Simulation summary

According to transition-state theory on r²SCAN+rVV10, bis(ethylcyclopentadienyl)ruthenium adsorbed on Si$_{0.5}$Ge$_{0.5}$(100) surface with each dimer's Si bearing OH and its Ge bearing H, on alternate sides of the dimer row (10 Pa gas pressure, 1.22 nm² cell) (remark: not checked against measurements; one random arrangement of the alloy) has a base-10 logarithm of the equilibrium fractional coverage of the intact adsorbate at 250 °C, without reactions of -4.9. According to transition-state theory on rev-vdW-DF2//r²SCAN+rVV10, H2O adsorbed on a full inhibitor layer of (diethylamino)trimethylsilane (bound by SiMe3(NEt2) → SiC7H18N* + ½ H2; 1.9 per nm²) on clean Ru(0001) surface (10 Pa gas pressure, 1.57 nm² cell) (remark: r2SCAN+rVV10 missed its lab check on layers' densities and losses; includes a rearrangement of the surface) has a base-10 logarithm of the equilibrium fractional coverage of the intact adsorbate at 250 °C, without reactions of -11.3. At the transition-state theory on HSE06-D3(BJ)//r²SCAN+rVV10 level, MoF6 adsorbed on hydroxylated monoclinic HfO$_{2}$($\bar{1}$11) surface with 2.3 terminal and 2.3 bridging OH groups per nm² (10 Pa gas pressure, 1.31 nm² cell) (remark: not checked against measurements; includes a rearrangement of the surface; the adsorbed molecule has a nearly broken bond; the reference surface relaxed to a lower form) shows a base-10 logarithm of the equilibrium fractional coverage of the intact adsorbate at 250 °C, without reactions of 0.0. At the transition-state theory on r²SCAN+rVV10 level, (1,3-cyclohexadiene)(p-cymene)ruthenium adsorbed on clean Mo(110) surface (10 Pa gas pressure, 1.12 nm² cell) (remark: crowded by its periodic images; the adsorbed molecule has a nearly broken bond) shows a base-10 logarithm of the equilibrium fractional coverage of the intact adsorbate at 250 °C, without reactions of 0.0. According to transition-state theory on optB88-vdW//r²SCAN+rVV10, HfCl4 adsorbed on a full inhibitor layer of octylphosphonic acid (bound by OctPO3H2 → PC8H18O3* + ½ H2; 5.4 per nm²), less one molecule per cell, on clean W(110) surface (10 Pa gas pressure, 1.48 nm² cell) (remark: not checked against measurements; the reference layer relaxed to a lower form; with estimated vibrations) has a base-10 logarithm of the equilibrium fractional coverage of the intact adsorbate at 250 °C, without reactions of -8.6. According to transition-state theory on r²SCAN+rVV10, MoCl5 adsorbed on a full inhibitor layer of butanethiol (bound by BuSH → C4H9S* + ½ H2; 7.0 per nm²), less one molecule per cell, on clean Rh(111) surface (10 Pa gas pressure, 0.99 nm² cell) (remark: not checked against measurements; each molecule is taken to wait as the bound ion; r2SCAN+rVV10's magnetism here may be an artefact; the adsorbed precursor is ionized, so this holds only at about one per cell; the reference layer relaxed to a lower form; with estimated vibrations) has a base-10 logarithm of the equilibrium fractional coverage of the intact adsorbate at 400 °C, without reactions of -3.4. According to transition-state theory on optB88-vdW//r²SCAN+rVV10, MoO2Cl2 adsorbed on a full inhibitor layer of octylphosphonic acid (bound by OctPO3H2 → OctPO3H2*; 4.5 per nm²), less one molecule per cell, on amorphous Al2O3 with 7.2 OH per nm² (1.11 nm² cell, gas at 10 Pa) (remark: not checked against measurements; one patch of a glass that a learned potential made; the reference layer relaxed to a lower form; the slab has a lower form; with estimated vibrations) has a base-10 logarithm of the equilibrium fractional coverage of the intact adsorbate at 400 °C, without reactions of -6.9. At the transition-state theory on rev-vdW-DF2//r²SCAN+rVV10 level, tris(acetylacetonato)rhodium adsorbed on NH$_{2}$/NH-terminated amorphous Si$_{3}$N$_{4}$ (4.3 NH$_{2}$/nm², 4.3 NH/nm²) (10 Pa gas pressure, 2.33 nm² cell) (remark: not checked against measurements; one patch of a glass that a learned potential made; the slab has a lower form) shows a base-10 logarithm of the equilibrium fractional coverage of the intact adsorbate at 250 °C, without reactions of -7.4. According to transition-state theory on rev-vdW-DF2//r²SCAN+rVV10, tricarbonyl(trimethylenemethane)ruthenium adsorbed on a full inhibitor layer of octylphosphonic acid (bound by OctPO3H2 → PC8H18O3* + ½ H2; 5.4 per nm²), less one molecule per cell, on clean Cu(111) surface (10 Pa gas pressure, 1.48 nm² cell) (remark: not checked against measurements; the reference layer relaxed to a lower form; with estimated vibrations) has a base-10 logarithm of the equilibrium fractional coverage of the intact adsorbate at 250 °C, without reactions of -11.3. According to transition-state theory on rev-vdW-DF2//r²SCAN+rVV10, tris(methylcyclopentadienyl)yttrium adsorbed on a full inhibitor layer of aniline (bound by aniline → C6H6N* + ½ H2; 4.5 per nm²) on pristine TiN(100) (10 Pa gas pressure, 1.78 nm² cell) (remark: not checked against measurements; with estimated vibrations) has a base-10 logarithm of the equilibrium fractional coverage of the intact adsorbate at 250 °C, without reactions of -10.6. At the transition-state theory on optB88-vdW//r²SCAN+rVV10 level, bis(ethylcyclopentadienyl)ruthenium adsorbed on a full inhibitor layer of acetic acid (bound by AcOH + OH* → C2H3O2* + H2O; 4.1 per nm²), less one molecule per cell, on a-MoO$_{3}$ with 4.1 OH/nm² (Mo native oxide model) (10 Pa gas pressure, 1.46 nm² cell) (remark: not checked against measurements; a structure isn't fully relaxed; one patch of a glass that a learned potential made; the reference layer relaxed to a lower form; with estimated vibrations) shows a base-10 logarithm of the equilibrium fractional coverage of the intact adsorbate at 250 °C, without reactions of -5.5. At the transition-state theory on rev-vdW-DF2//r²SCAN+rVV10 level, tetrakis(dimethylamido)hafnium adsorbed on a full inhibitor layer of (dimethylamino)trimethylsilane (bound by SiMe3(NMe2) + H* → SiC3H9* + C2H7N; 2.3 per nm²) on hydroxylated rutile SnO$_{2}$(110), with 4.7 terminal OH and 4.7 bridging OH per nm² (10 Pa gas pressure, 1.29 nm² cell) (remark: not checked against measurements; sensitive to the slab's thickness; with estimated vibrations) shows a base-10 logarithm of the equilibrium fractional coverage of the intact adsorbate at 250 °C, without reactions of -10.7.